(100) monoclinic Ga2CrMoO6 surface (C2/c, No. 15), Ga termination above O, from the bulk band edges
functional: HSE06
ionisation energy: 6.64 eV

(100) orthorhombic Ba2SnS4 surface (Ama2, No. 40), a half-occupied layer of Ba termination above S, from the bulk band edges
functional: HSE06
ionisation energy: 5.32 eV

YScO3 (Pnma), (001) surface, ending in 2 O over O, from the bulk band edges
functional: HSE06
ionisation energy: 6.75 eV

K3O(NO2) (I4cm), (310) surface, ending in O over half a plane of N, O, K, K and K2O2, from the bulk band edges
functional: r2SCAN
ionisation energy: 2.49 eV

(101) tetragonal Cs2V5O13 surface (I4mm, No. 107), a half-occupied layer of O termination above 2 O and V, from the bulk band edges
functional: r2SCAN+U
ionisation energy: 6.82 eV

(101) tetragonal Cu2MgSnTe4 surface (I-42m, No. 121), a half-occupied layer of Mg termination above Te, from the bulk band edges
functional: HSE06
ionisation energy: 5.62 eV

(11-2) monoclinic Ca5Si2N6 surface (C2/m, No. 12), Ca termination above Ca2N2, from the bulk band edges
functional: HSE06
ionisation energy: 3.22 eV

(10-10) trigonal SrSbAsO6 surface (P312, No. 149), 2 O termination above Sb, from the bulk band edges
functional: HSE06
ionisation energy: 9.12 eV

(10-10) trigonal barium tetragermanate surface (P321, No. 150), GeO2 termination above GeO2, from the bulk band edges
functional: r2SCAN
ionisation energy: 8.52 eV

(001) monoclinic Ni2Ge3O8 surface (C2/m, No. 12), a half-occupied layer of Ge termination above O, from the bulk band edges
functional: HSE06
ionisation energy: 7.58 eV

(10-1) monoclinic Sb3AsSe6 surface (P21/m, No. 11), Se termination above Sb, from the bulk band edges
functional: HSE06
ionisation energy: 5.16 eV

(010) monoclinic MgAu2F8 surface (P21/c, No. 14), F termination above AuF2 (out of AuF3), F (out of AuF3) and Mg, from the bulk band edges
functional: r2SCAN
ionisation energy: 8.88 eV

(100) orthorhombic CaCu2O3 surface (Pmmn, No. 59), CaCu2O3 termination above CaCu2O3, from the bulk band edges
functional: r2SCAN
ionisation energy: 4.60 eV

(10-10) hexagonal BaNbO3 surface (P63/mmc, No. 194), a half-occupied layer of Ba2O2 termination above 2 O, from the bulk band edges
functional: HSE06
remark: The ionisation energy lies outside the usual range, so it may be wrong
ionisation energy: 1.95 eV

(201) monoclinic PbFe2(AsO4)2(OH)2 surface (C2/m, No. 12), O termination above 2 O, from the bulk band edges
functional: r2SCAN+U
ionisation energy: 7.48 eV

(10-2) monoclinic MnSb2S4 surface, S termination above S, S and Sb, from the bulk band edges
functional: r2SCAN+rVV10
ionisation energy: 5.34 eV